| Crystal | Space group | Case | Functional | Remark | Result |
|---|---|---|---|---|---|
| CsK2MnSe4 | I-42m, No. 121 | parallel spins | MS1 | - | calculated E_gap 1.30 eV |
| Gd3InO | Pm-3m, No. 221 | - | r²SCAN | - | net magnetization 4.50 μB per atom |
| Hf4Zr4Mo3WIr4 | P-43m, No. 215 | - | r²SCAN+SOC | - | DOS within ~0.4 eV of EF 0.747 states/eV per atom |
| Co3Ni2Cu | P4mm, No. 99 | - | BEEF-vdW | - | formation enthalpy 0.06 eV/atom |
| FeCoPt | P63/mmc, No. 194 | - | EAM (force field) | - | frequency of the lowest Γ-point optical mode (negative values denote imaginary frequencies) -155.1 cm⁻¹ |
| PbGe2Si5 | Pmm2 | -1.2% uniaxial strain along [001] | GFN1-xTB (tight binding) | - | E_strained − E_unstrained 0.715 meV per atom; uniaxial stress (tension positive) -0.759 GPa |
| InAl5AsSb5 | P3m1, No. 156 | - | MACE-MPA-0 (machine-learned potential) | without LO-TO splitting | top zone-centre optical mode 314 cm⁻¹ |
| MgZnMo2N4 | P-3m1, No. 164 | uniaxial strain ∥ [0001]: -3.6% | r²SCAN | - | cell volume per atom 9.6 Å^3/atom |
| La2WO6 | Pmn21, No. 31 | (001)-plane biaxial strain: -2.25% | PBEsol | - | frequency of the lowest Γ-point optical mode (negative values denote imaginary frequencies) 40.96 cm⁻¹; ⟨ε∞⟩ 4.760; n∞ (orientational average) 2.182 |
| Pd3Sn7 | Im-3m | - | PET-OMat-S (machine-learned potential) | - | bulk modulus 71 GPa |
| ScMo2AlIn3 | Cm, No. 8 | - | r²SCAN | - | cell volume per atom 19.2 Å^3/atom |
| Ca2Pt | Fm-3m, No. 225 | - | PBEsol | - | cell volume per atom 27.1 Å^3/atom |
| NbPd2Al | P4/mmm, No. 123 | - | AM05 | - | cell volume per atom 14.8 Å^3/atom |
| Ba3As2S8 | P-3m1, No. 164 | (0001)-plane biaxial strain: -0.75% | DD-r²SCANH | - | calculated E_gap 2.67 eV |
| Ca2Pd4AgSb3 | P-4m2, No. 115 | - | PBEsol | - | bulk modulus 89 GPa |
| TiCuB | R-3m, No. 166 | - | LDA | - | calculated E_gap 0.00 eV |
| Mg3RuAu2 | P4/mmm, No. 123 | - | r²SCAN | - | DOS within ~0.2 eV of EF 0.480 states/eV per atom; arithmetic mean of the Voigt and Reuss shear moduli 43.39 GPa; polycrystalline Young's modulus (Hill) 114.5 GPa; elastic modulus C11 131.6 GPa; elastic modulus C12 99.29 GPa; elastic modulus C13 78.06 GPa |
| Ag4HgGe2O7 | Cc, No. 9 | - | r²SCAN | - | crystallographic density Dx 7.207 g cm⁻³; average nearest-neighbor distance ⟨dNN⟩ 1.931 Å; a 14.38 Å; b lattice parameter 5.852 Å; unit-cell parameter c 9.805 Å; cell angle beta (conventional cell) 96.46 ° |
| Sr4N2HCl | R-3m, No. 166 | - | r²SCAN | - | CBM effective mass 0.81 m0 |
| RbHg2ScTe4 | I222, No. 23 | +1.5% [010]/[100] shear strain | sX-LDA | - | CBM effective mass 0.45 m0 |
| C5H5N3S | P-1, No. 2 | - | r²SCAN+D3(BJ) | - | formation enthalpy -0.03 eV/atom |
| UBiTe | P4/nmm, No. 129 | (001)-plane biaxial strain: +2% | PBEsol | - | calculated E_gap 0.00 eV |
| MoRu3Ni2 | Amm2, No. 38 | +2% [100] uniaxial strain, lateral dimensions fixed | HISS | - | calculated E_gap 0.00 eV |
| BaCuZn2 | Cmcm | +1.5% uniaxial strain along [100], other dimensions held | TM | - | DOS within ~0.2 eV of EF 0.527 states/eV per atom |